Computed values

| Crystal | Symmetry | System | Method | Remark | Result |
|---|---|---|---|---|---|
| α-cristobalite SiO2(101) with 4.9 single silanols per nm² | - | N atom (in C16H41HfN4; bonded to H, 2 C and Hf; donating an H bond to O) of reacted Hf(NEt2)4 (turned into C16H41HfN4 (with H from the slab, on O)), coverage 0.61 per nm² | r²SCAN on r²SCAN+rVV10 geometries | other products may be lower | ground-state Bader charge of N -1.19 e; net Bader charge of the core-ionized nitrogen atom, core-hole charge included -1.18 e; adsorbate's uptake of Bader electrons in response to core ionisation (overstates the charge transfer) 0.08 |
| Si (elemental silicon) | Fd-3m, no. 227 | interstitial potassium at an intrinsic stacking fault on the (111) plane, charge state +1 | HSE06 on r²SCAN geometries (VASP) | not checked against measurements | ΔE_seg, most favourable site in the fault, negative values favouring segregation -1.559 eV |
| near-interface Ga_Al in an a-Al2O3/a-InGaZn4O7 stack | - | 0.1 Å into the amorphous InGaZn4O7 from interface 1, at a site bonded to 5 O, Fermi level at the VBM of amorphous InGaZn4O7, against α-Ga and fcc Al | HSE06 hybrid DFT | one site in one model; a hybrid's energy for a metal is a doubtful reference; not checked against measurements | formation energy of the defect with charge q = 0 2.76 eV |
| reaction TiI4* + SiH3* → TiI3* + SiH3I* on Si/Ti-terminated C54-TiSi2(131) (axes a < b < c) | - | - | harmonic transition-state theory on optB88-vdW//rev-vdW-DF2 | the same calculation in rev-vdW-DF2 missed its lab check on barriers; the saddle has no imaginary mode on a rigid slab | base-10 logarithm of the per-site forward rate constant in s⁻¹ at 200 °C and unit coverages 0.0; base-10 logarithm of the per-site forward rate constant in s⁻¹ at 300 °C and unit coverages 2.3; base-10 logarithm of the per-site forward rate constant in s⁻¹ at 400 °C and unit coverages 3.9; base-10 logarithm of the per-site reverse rate constant in s⁻¹ at 300 °C and unit coverages 5.7 |
| interstitial H in amorphous In-Ga-Zn-O with an In:Ga:Zn atomic ratio of 2:2:1 | - | number of atoms: 168, sample index: 5 | HSE06 (relaxed in HSE06) | a learned potential made the glass; the activation energy is too high, to judge by measurements | percolation barrier for migration, referenced to the deepest site, charge +1 1.42 eV |
| Ge (germanium) | - | Si–H complex (Si_Ge–H_i), at the measured lattice, charge -1, atom: Ge with 1 Si at 2.39 Å and 3 Ge at 2.44 to 2.45 Å, 2.4 Å from the defect | r²SCAN ΔSCF | such values missed their lab check; one k-point can split like atoms by about 0.3 eV | change in germanium 2p binding energy from its perfect-crystal value -0.39 eV; initial-state contribution to the Ge 2p core-level shift relative to the perfect crystal -0.37 eV; core-hole screening component of the germanium 2p XPS chemical shift vs. the defect-free crystal -0.02 eV |
| amorphous Ga-Zn oxide (Ga:Zn = 5:1) | - | Ga atom (bonded to 4 O; 3.09 Å from the defect) at an O vacancy (charge +2; the missing O was bonded to 2 Ga and 1 Zn; nearest metals Ga at 2.0 Å, Zn at 2.4 Å, Ga at 2.9 Å, Ga at 3.0 Å and Ga at 3.1 Å) | r2SCAN meta-GGA | such values missed their lab check; a learned potential made the glass; includes a lasting rearrangement of the glass | ⁷¹Ga QCC (C_Q) 18.6 MHz; EFG asymmetry parameter η 0.39 |
| pair of neutral Br and Sn atoms in vacuum | - | lowest state found, E(AB) − E(A) − E(B) | scalar-relativistic r²SCAN | not checked against measurements | pair interaction energy at an interatomic distance of 1.3 Å 57.55 eV; pair interaction energy at an interatomic distance of 1.4 Å 37.98 eV; pair interaction energy at an interatomic distance of 1.5 Å 24.53 eV; pair interaction energy at an interatomic distance of 1.6 Å 15.22 eV; pair interaction energy at an interatomic distance of 1.8 Å 4.342 eV; pair interaction energy at an interatomic distance of 2 Å -0.683 eV |
| Nb(110) with 0.8 Br per nm² on its terrace | - | etch step *Nb + *Br → NbBr(g) (the Nb is an adatom, and takes Br from the terrace), 1.23 nm² cell | RPBE//r²SCAN+rVV10 | not checked against measurements; its electronic state is in doubt; the open-shell product is less sure | product desorption energy 4.74 eV |
| 4H-carborundum | - | Mo incorporated on the C sublattice, Wyckoff position 2b, coordinated by 4 Si at an average distance of 1.88 Å, chemical potentials referenced to the elemental phases (Δμi = 0) | HSE06 hybrid DFT | a hybrid suits this metal reservoir poorly; not checked against measurements | formation energy (charge -1, Fermi level at VBM) 10.97 eV |
| oxidation of the Ge–Si bond in the SiGe cluster model Ge(OH)3-SiH3 by HO2⁻ in water | - | 3 extra explicit H2O, [etchant] = 1 M, multistep oxidation pathway | r²SCAN-D4/SMD//B3LYP-D4 | this method missed its lab check | free energy of the pre-reaction complex with respect to the isolated reactants at 25 °C -8.3 kJ/mol; Gibbs free energy of the first transition state (Si-O bond formation) relative to the separated reactants at 25 °C 9.2 kJ/mol; ΔG for forming the first intermediate from the separated reactants at 25 °C, prior to bond cleavage -6.7 kJ/mol; G_rel(TS2) at 25 °C (Ge–Si bond rupture, isolated reactants = 0) 0.4 kJ/mol; Gibbs free energy of the second intermediate (bond cleaved, nothing in its place) relative to the separated reactants at 25 °C -50.1 kJ/mol; G(TS3) − ΣG(isolated reactants) for Si–O bond making with H transfer at 25 °C -21.4 kJ/mol |
| clean RuAl(110) | - | C atom (bonded to O and 2 C, and to Ru of the surface) of intact adsorbed acetone, adsorbed at an areal density of 1.00/nm² | PBEsol ΔSCF on r²SCAN+rVV10 geometries | its lab check passed, but had no case like this | C 1s core-level binding energy relative to EF (calibrated against one experimental peak) 285.53 eV |
| reaction Rh(acac)(cod)* → Rh(cyclo[CH2CH2CHCHCH2CHCHCH])(acac)* + H* on Rh(211) | - | acac: acetylacetonate, cod: 1,5-cyclooctadiene | harmonic transition-state theory on optB88-vdW//rev-vdW-DF2 | the same calculation in rev-vdW-DF2 missed its lab check on barriers | 200 °C forward rate constant, log10(k/s⁻¹) 6.5; 300 °C forward rate constant, log10(k/s⁻¹) 7.7; 400 °C forward rate constant, log10(k/s⁻¹) 8.5; base-10 logarithm of the per-site reverse rate constant in s⁻¹ at 300 °C and unit coverages -5.8; log₁₀ of the surface reaction probability per collision from the gas phase at 300 °C 0.0 |
| fluorinated bixbyite Y2O3(111), with 3.1 F per nm² | - | ligand transfer F* + Si(CH3)4 → CH3* + SiF(CH3)3, which hands CH3 to a top Y atom (originally bonded to 3 O and 3 F), 1.94 nm² cell | r²SCAN+rVV10 | - | qTS(Y) of the reacting atom (Bader) 2.19 e; qTS(F) of the reacting atom (Bader) -0.92 e; qTS(Si) of the reacting atom (Bader) 2.98 e; qTS(C) of the reacting atom (Bader) -0.44 e |
| amorphous indium gallium zinc oxide with an atomic ratio of In:Ga:Zn = 3:1:2 | - | In atom (bonded to 5 O at 2.04 to 2.21 Å), defect-free quenched configuration #4 | r2SCAN meta-GGA | such values missed their lab check, which had only other elements; a learned potential made the glass | ¹¹⁵In NQCC (C_Q) -192 MHz; EFG asymmetry parameter η 0.28 |
| the gas-phase reaction SiH3I → SiH2I + H | - | - | a collision-limit estimate on r²SCAN-D4//PBE0-D3(BJ) | not checked against measurements | upper bound on log10(k∞/s⁻¹) at 200 °C -22.0; upper bound on log10(k∞/s⁻¹) at 300 °C -15.2; upper bound on log10(k∞/s⁻¹) at 400 °C -10.3 |
| reaction RuI(CO)3(g) → Ru(CO)3(g) + I(g) | - | - | B2GP-PLYP-D3(BJ)//ωB97X-D3(BJ) | not checked against measurements | bond cleavage energy at 0 K 2.33 eV |
| clean copper (100) surface | - | ordered monolayer of the phosphonic acid C4H11O3P (R-PO(OH)2 → RPO3* + H2, R = butyl) | BEEF-vdW on rev-vdW-DF2 geometries | this kind of calculation missed its lab check | most favourable monolayer density in terms of energy per molecule (of 3.94, 4.51 and 5.26) 3.94 molecules/nm² |
| sp²-bonded amorphous BN | - | one Ne atom, deepest energy well in a single cell, centered 3.02 Å from the closest atom of the undisturbed matrix, with a closest contact of 3.03 Å between Ne and B | r²SCAN+rVV10 | not checked against measurements; the glass is a bond-switching model | ΔE_sol (free gas → dissolved state, negative if exothermic) -0.18 eV; ΔZPE of dissolution 0.01 eV |
| the gas-phase dissociative electron attachment e⁻ + VOCl → VCl + O⁻ | - | - | CCSD(T)//ωB97X-D3(BJ) | not checked against measurements; some of this molecule's thresholds have a large triples correction | Eth (thermochemical, 0 K) 5.41 eV |
| Si at the coincidence boundary between Mo (110) and TiN (001) | - | area per solute 0.84 nm², supercell with 12:10 surface cells, rotation angle 26.2°, in-plane strains in TiN of -1.9% and -4.1% | RPBE | not checked against measurements; an idealized interface, with no sites tried inside the TiN | solute segregation energy to the lowest-energy site from a substitutional site in bulk Mo (negative if bound) -1.43 eV |
| amorphous AlN | - | reaction Al-N + HF → Al-F + H-N of one molecule with one Al-N bond, mean over 3 typical bonds | PBE0-D3(BJ) on r²SCAN+rVV10 geometries | the same calculation in r2SCAN+rVV10 missed its lab check on reaction energies; a learned potential made the glass; the search is unsure in glasses with a metal; many such bonds gave no path; at some sites the attacked bond doesn't fully break | E(product) − E(empty glass) − E(free molecule) -0.07 eV |
| Al3Zr (zirconium trialuminide) | I4/mmm, no. 139 | Al randomly substituted for Zr, Strukturbericht D023, 2.9 defects/100 lattice sites = 12% of Zr sites, directional average without thermal displacements | PBEsol + Kubo-Greenwood | not checked against measurements | electrical resistivity in the T → 0 limit 94.3 μΩ cm; ρ_res/c (c = defect concentration) 33 μΩ cm per % of sites |
| the gas-phase oxidative addition Ru(tmm)(CO)2 + HI → RuH(tmm)I(CO)2 | - | tmm: trimethylenemethane | ωB97X-D3(BJ) | - | first reactant's Hirshfeld charge on ruthenium 0.34 e; length of the iodine–hydrogen bond that reacts in the second reactant 1.61 Å; Mayer bond order (MBO) of the reactive I–H bond in the second reactant 0.99; Hirshfeld (stockholder) charge of iodine in the second reactant -0.06 e |